DFT results

* amorphous oxide of In and Ga in the atomic ratio 1:1, O atom (neighbours Ga at 1.85 Å (which has 4 O), Ga at 1.88 Å (5 O), In at 2.21 Å (5 O); 3.9 Å from the defect) at an O vacancy (charge +2; the missing O was bonded to 2 In and 1 Ga; nearest metals In at 2.1 Å, In at 2.7 Å, Ga at 3.0 Å, Ga at 3.0 Å and Ga at 3.2 Å), 1 eV broadening, energy scale calibrated to ZnO's measured peak: r2SCAN with a full core hole (remark: not checked against measurements; a learned potential made the glass; includes a lasting rearrangement of the glass) cross section at the 1st of 2 maxima in the O K-edge NEXAFS spectrum 1.07 Mb, O K-edge XAS peak cross-section (peak 2 of 2) 0.93 Mb
* fluorinated monoclinic HfO2(001), with 7.6 bridging F per nm², C atom (bonded to 3 H and Si; one of 2 alike) of intact adsorbed SiMe2(NMe2)2, coverage 0.95 per nm²: r2SCAN on r2SCAN+rVV10 geometries (remark: one of several forms of this termination; the surface is metastable, as it has a lower form) atoms-in-molecules (AIM) charge on C in the ground state -0.74 e, Bader charge on C in the core-hole state, including the charge of the hole -1.40 e, change in adsorbate Bader electron population from the ground state to the core-hole state (overestimates electron transfer) 0.09, range (max − min) of C 1s shifts over like atoms in the initial-state approximation 0.14 eV
* tungsten grain boundary diffusion in fcc rhodium at the Σ9 (221)[1-10] symmetric tilt GB: PBEsol (remark: the same calculation in r2SCAN missed its lab check) activation energy for diffusion along [1-10] (including any defect formation energy) 2.70 eV, activation energy for diffusion along [11-4] (including any defect formation energy) 2.84 eV, minimum activation energy over directions, referenced to bulk diffusion -1.73 eV, difference between grain-boundary and bulk activation energies plus segregation energy (lowest-barrier direction) -1.91 eV
* Si₂CN₄ in Aea2, #41, K-for-C substitution (K_C): HSE06 (remark: this charge state isn't settled) shortest K–N separation, defect charge -1 2.50 Å, potassium displacement from the lattice site in the -1 charge state 2.41 Å, shortest K–N separation, defect charge -2 2.56 Å, potassium displacement from the lattice site in the -2 charge state 1.55 Å